Computed values

| Compound | Space group | System | Functional | Remark | Result | lab value |
|---|---|---|---|---|---|---|
| Sc6Fe2Al | Immm | - | DFT-r2SCAN | - | shear modulus μ 36 GPa; Young's modulus (Y) 93 GPa | - |
| orthorhombic cadmium zinc oxide (Cd₂Zn₃O₅) | Pna2₁ | (150) surface | DFT-r2SCAN | - | γ_surf 1.01 J m-2 | - |
| triclinic copper molybdenum oxide (CuMo₄O₁₂) | P1̄ | - | r2SCAN+U | - | magnetization M 0.00 μB per atom | - |
| tetragonal magnesium gallium tin arsenide (Mg₈Ga₁₁Sn₈As₂₇) | I4̄ | (101) surface | DFT-r2SCAN | may be polar | γ_surf 0.68 J m-2 | - |
| tetragonal BaLaZr₃Os₂SnS | P4/nmm | - | DFT-r2SCAN | - | bulk modulus B 84 GPa | - |
| BaB2C2 | P4/mbm | - | DFT-PBEsol | - | shear modulus μ 81 GPa; Young's modulus (Y) 201 GPa | - |
| triclinic KAg₂₃YNi₇F₄₈ | P1̄ | - | r2SCAN+U | - | energetic preference for ferromagnetism over the lowest-lying alternative ordering -44.2 meV per magnetic atom | - |
| cubic praseodymium titanium oxide (Pr₂Ti₂O₇) | Fd3̄m | - | DFT-HSE06 | - | heat of formation -3.37 eV/atom | - |
| orthorhombic silver fluoride (AgF) | Cmcm | - | rev-vdW-DF2 | - | crystallographic density D_x 7.30 g/cm3; energy relative to the most stable decomposition products 16 meV per atom | AgF (rock salt (B1), Fm-3m): density 7.076 g/cm³ |
| orthorhombic BaSrGeSi₃ | Pnma | start: r²SCAN | G0W0 from r2SCAN | - | G0W0-corrected r2SCAN minimum direct band gap 1.40 eV; ΔE_g (direct minus fundamental, G0W0 from r²SCAN) 0.09 eV | - |
| hexagonal magnesium cadmium arsenide (Mg₂CdAs₂) | P6₃mc | (101̄0) surface | DFT-r2SCAN | - | γ_surf 0.46 J m-2 | - |
| trigonal Rh-Bi compound RhBi₂ | P31m | (0001) surface, slab: large | the study of adsorption in BEEF-vdW (on RPBE's structures) | - | σ(E_ads) of OH from the BEEF-vdW ensemble 0.22 eV; σ(E_ads) of OOH from the BEEF-vdW ensemble 0.35 eV; BEEF-vdW ensemble standard deviation of E_ads(OH) − E_ads(OOH) 0.17 eV | - |
| tetragonal Al₄GeSb₂Te | I4̄2m | - | DFT-HSE06 | - | calculated direct band gap 1.58 eV; calculated SOC-corrected band gap 1.39 eV | - |
| ScTi3Sn7SbO16 | P1 | - | DFT-r2SCAN | - | heat of formation -2.22 eV/atom | - |
| Co2AlSb | P4/mmm | - | DFT-r2SCAN | the magnetic order is undecided | largest atomic magnetic moment 0.55 Bohr magnetons; magnetization 0.00 T; absolute DOS spin polarization at E_F 0.00 %; energetic preference for ferromagnetism over the lowest-lying alternative ordering -2.4 meV per magnetic atom | - |
| cubic Ba₂PdGeO₆ | Fm3̄m | - | r2SCAN+rVV10 | - | bulk modulus B 161 GPa | - |
| trigonal yttrium gold aluminum oxide (Y₂AuAlO₅) | P31m | - | DFT-r2SCAN | - | bulk modulus B 142 GPa | - |
| Ca4Bi2O | I4/mmm | - | HSE06 with spin-orbit coupling | - | calculated band gap E_g 0.86 eV | - |
| PdTi11O24 | Pmmm | (100) surface, on: cation | r2SCAN+U | - | E_ad of NH₃ on a metal(loid) cation -1.25 eV | - |
| RbCuSe | P63/mmc | - | DFT-HSE06 | - | V/N 26.7 Å³/atom | - |
| orthorhombic TaSi₂AsP₃ | Pnma | (100) surface | DFT-r2SCAN | - | vacuum work function 5.35 eV | - |
| Mg5Ta4O15 | P1 | - | DFT-r2SCAN | - | shear modulus μ 83 GPa; Young's modulus (Y) 210 GPa | - |
| hexagonal thallium hafnium telluride (TlHf₄Te₅) | P6̄m2 | - | r2SCAN+rVV10 | - | heat of formation -0.76 eV/atom | - |
| Mg3ZnS4 | Pmn21 | - | DFT-r2SCAN | - | bulk modulus B 64 GPa | - |
| trigonal europium tungsten sulfide (EuW₁₈S₃₅) | P3m1 | - | r2SCAN+rVV10 | - | largest atomic magnetic moment 6.87 Bohr magnetons; magnetization 0.00 T | - |
| orthorhombic lithium carbide (Li₂C₂) | Cmce | (101) surface | DFT-r2SCAN | - | γ_surf 0.52 J m-2 | - |
| Zr10N11 | P-3m1 | - | DFT-r2SCAN | - | heat of formation -1.81 eV/atom | - |
| triclinic aluminum fluoride (Al₆F₁₉) | P1 | - | DFT-HSE06 | - | calculated band gap E_g 6.73 eV | - |
| monoclinic hafnium zirconium oxide (HfZrO₄) | C2/m | - | DFT-r2SCAN | - | shear modulus μ 45 GPa; Young's modulus (Y) 125 GPa | - |
| RHO-type zeolite SiO₂ | - | - | DFT-r2SCAN | - | heat of formation -3.00 eV/atom | SiO2 (phase not stated): formation enthalpy -910.9 kJ/mol (298.15 K, solid) |
| monoclinic nickel cobalt manganese oxide (Ni₈Co₃Mn₃O₁₆) | C2/m | ion: Cu, by: interstitial, directions: 1 | a search for hops corrected in HSE06 (with a learned potential, which alone relaxed some or all structures) | - | copper interstitial migration energy along the most favorable pathway (HSE06) 4.63 eV | - |
| tetragonal silver zinc gallium sulfide (AgZn₂GaS₄) | I4̄2m | (102) surface | the study of adsorption in HSE06 (starting from r2SCAN's structures) | - | HSE06 adsorption energy of O 2.32 eV; HSE06 adsorption energy of S 0.81 eV; E_ads(O) − E_ads(S) (HSE06) 1.51 eV | - |